Calculated properties

* MgPbSSe in P3m1: HSE06@PBE calculated band gap 1.60 eV
* TiTaC2 in R3m: SevenNet-0 (machine-learned potential) volume 13.7 Å³/atom
* CsSr2AsCl2 in P-6m2, +1.5% shear strain between [0001] and [1-100]: HSE06@PBE calculated band gap 1.17 eV
* KLiTa2O6 in Pmm2: DFT-LDA energy of formation -3.02 eV/atom